According to HSE06-D3(BJ)//r²SCAN+rVV10, the etch step (*O)2(*S)SiF + HF(g) + H2O(g) → (*O)2SiF2 + *SH + H2O(g) (HF breaking the Si-S back bond, with H2O as the proton's relay; S in place of one of the site's O neighbours) on α-cristobalite SiO2(101) with 4.9 single silanols per nm² (1.63 nm² cell) (remark: not checked against measurements) has a ΔE_ads of the co-adsorbed reactant pair (negative if favorable) of -1.25 eV, an energy of reaction for infinitely separated reactants and products of 0.03 eV, a ΔE_rxn (separated reactants → separated products, best site found) of -0.05 eV, a final-state energy relative to the separated reactants (products still adsorbed) of -0.39 eV and an E_des of the gaseous product of 0.42 eV.

According to HSE06 on r²SCAN geometries, an O atom (bonded to 1 In, 1 Ga and 2 Zn; 3.88 Å from the defect) at interstitial H (charge +1; as a hydroxyl; nearest metals In at 2.5 Å, In at 2.7 Å, In at 2.7 Å, In at 2.7 Å and Zn at 2.7 Å) in amorphous multicomponent oxide with In, Ga and Zn cations in a mole ratio of 2:2:1 (remark: such values missed their lab check; a learned potential made the glass; includes a lasting rearrangement of the glass) has a C_Q(¹⁷O) of 3.36 MHz.

At the ωB97M-V/SMD//B3LYP-D4 with no outer waters level, the aqueous half-reaction [RuO4(OH)]⁻ + H⁺ + e⁻ ⇌ [RuO4]⁻ + H2O (remark: this method missed its lab check; the method's mean absolute error on like measurements is 0.49 V) shows a standard redox potential (vs. SHE) of 2.78 V.

At the RPBE//r²SCAN+rVV10 level, the reaction H(g) → H(surface) on initially clean Ru(0001) after adsorption of 11.9 H atoms per nm² (simulation cell with a 0.76 nm² cross-section parallel to the surface) (remark: r2SCAN+rVV10 missed its lab check) shows an avg. reaction energy, zero to current coverage of -2.70 eV.

At the r²SCAN+rVV10//rev-vdW-DF2 level, CH₂NH₂* dissociation to CH₂* + NH₂* on Si-terminated WSi₂(112) (tetragonal phase) (remark: not checked against measurements; the surface itself rearranges) shows an energy of reaction with all species adsorbed separately of -1.00 eV.

At the PBE0-D3(BJ)//ωB97X-D3(BJ) level, gaseous TiBr3⁻ (triplet, anion of: titanium tribromide) (remark: the singlet is spin-contaminated, so the true gap is probably about twice this) shows an Eel(S = 0) − Eel(S = 1) of 0.33 eV.

According to optB88-vdW//rev-vdW-DF2, the decomposition SiHCl₂* → SiCl₂* + H* over MnP-structured RhSi (011), Si termination, axes b < a < c (remark: the same calculation in rev-vdW-DF2 missed its lab check) has a transition-state energy relative to the adsorbed reactant of 0.36 eV.

According to r²SCAN+rVV10, the reaction [C2H3O2]* + Hf(MeCp)2Me(OMe) → Me* + [C2H3O2]Hf(MeCp)2(OMe)* (Hf(MeCp)2Me(OMe) = methoxo(methyl)bis(methylcyclopentadienyl)hafnium) at a full inhibitor layer of acetic acid (bound by AcOH → C2H3O2* + ½ H2; 6.7 per nm²), less one molecule per cell, on clean (111) surface of copper (cell footprint 1.48 nm²) (remark: not checked against measurements; an unconfirmed saddle) has an apparent barrier (transition state vs. separated reactants) of 0.53 eV and an activation barrier from the adsorbed state of 1.30 eV.

At the PBE0-D3(BJ)//ωB97X-D3(BJ) level, the gas-phase dissociative ionization e⁻ + SiH2(py) → SiH(py)⁺ + H + 2 e⁻ (py: pyridine) (remark: not checked against measurements) shows a reaction threshold energy from thermochemistry at 0 K of 8.98 eV.

According to B2GP-PLYP-D3(BJ)//ωB97X-D3(BJ), the gas-phase dissociative electron attachment e⁻ + GaH(OiPr) → Ga(OiPr) + H⁻ (remark: not checked against measurements) has a reaction threshold energy from thermochemistry at 0 K of 0.46 eV.

At the r²SCAN level, a Ga atom (neighbours O at 1.81, 1.84, 1.87 and 1.91 Å; nearest metal Zn at 2.77 Å; 4.71 Å from the defect) at an O vacancy (charge +1; the missing O was bonded to 2 Ga and 1 Zn; nearest metals Zn at 1.9 Å, Ga at 2.1 Å, Ga at 2.3 Å, Ga at 3.5 Å and Zn at 3.8 Å) in non-crystalline Ga-Zn oxide of metal composition Ga:Zn = 2:1 (remark: not checked against measurements; a learned potential made the glass; this method's Ga and In couplings were 30 to 70% too small in two measured radicals; the isotropic part lacks core polarization; this form is never the stable one in HSE06) shows a Ga-69 isotropic HFCC of 37.2 MHz, a principal value of A(⁶⁹Ga) with the smallest magnitude of 34.9 MHz, a gallium-69 principal hyperfine parameter A of intermediate magnitude of 35.3 MHz and a gallium-69 principal hyperfine parameter A of largest magnitude of 41.4 MHz.

According to RPBE//r²SCAN+rVV10, the etch step *OH + *OH → *O + H2O(g) (H2O forming from OH and a neighbouring OH; once the site has reacted with 2 HBr) on unmodified (1̄11) face of monoclinic-phase ZrO₂ (simulation cell with a 1.33 nm² cross-section parallel to the surface) (remark: not checked against measurements; a better way to the gas may need less; a higher saddle may lie on the way; the initial surface may have a lower form; the saddle covers only a later part of the step) has an Ea,overall (largest rise from any state to a later one, incl. desorption) of 1.85 eV.